Calculated properties

| Crystal | Space group | System | Functional | Result | experimental value |
|---|---|---|---|---|---|
| Cr2S3 | R-3c, rhombohedral | - | DFT-r2SCAN | density 3.89 g/cm³; cohesive energy 4.20 eV/atom | Cr2S3 (phase not stated): density = 3.7 g/cm³ (288 to 298 K), cohesive energy = 4.05 eV per atom (heats of formation) |
| ScZrTc | P4/nmm, tetragonal | - | r2SCAN+rVV10 | density 6.54 g/cm³; energy above competing phases 8 meV/atom; cohesive energy 5.87 eV/atom; states at Fermi level 0.57 per eV per atom | - |
| Ca2H2Te3 | C2/m, monoclinic | spin-restricted | r2SCAN+rVV10 | density 4.08 g/cm³; cohesive energy 3.27 eV/atom | - |
| Ni7Zn9 | P4/mmm, tetragonal | - | DFT-r2SCAN | density 8.77 g/cm³; energy above competing phases 19 meV/atom; cohesive energy 3.08 eV/atom; states at Fermi level 0.37 per eV per atom | - |
| Rh3Pb2Sn | P6/mmm, hexagonal | - | DFT-r2SCAN | density 11.38 g/cm³; energy above competing phases 62 meV/atom; cohesive energy 4.41 eV/atom; states at Fermi level 0.31 per eV per atom | - |
| SrHg3Bi | I4mm, tetragonal | - | DFT-r2SCAN | density 9.90 g/cm³; cohesive energy 1.47 eV/atom; states at Fermi level 0.19 per eV per atom | - |
| CdCrO4 | I41/amd, tetragonal | - | DFT-r2SCAN | density 4.88 g/cm³; energy above competing phases 40 meV/atom; cohesive energy 4.33 eV/atom | CdCrO4 (orthorhombic, Cmcm): density = 4.5 g/cm³ (298 K) |
| NbNi6Te2 | I4mm, tetragonal | - | DFT-r2SCAN | density 8.72 g/cm³; energy above competing phases 53 meV/atom; cohesive energy 4.50 eV/atom; states at Fermi level 0.56 per eV per atom | - |
| NaLaOsH6 | P3m1, trigonal | - | r2SCAN+rVV10 | density 6.37 g/cm³; energy above competing phases -32 meV/atom | - |
| K2LiNbO4 | Pca21, orthorhombic | - | DFT-r2SCAN | density 3.09 g/cm³; energy above competing phases 20 meV/atom; cohesive energy 5.09 eV/atom | - |
| ScGaOBr2 | Cmcm, orthorhombic | - | r2SCAN+rVV10 | density 4.05 g/cm³; energy above competing phases 172 meV/atom; cohesive energy 4.54 eV/atom | - |
| orthorhombic perovskite LaGaO3 | - | - | DFT-r2SCAN | density 7.21 g/cm³; energy above competing phases -16 meV/atom; cohesive energy 6.02 eV/atom | density = 7.208 g/cm³ (perovskite, from unit-cell volume) |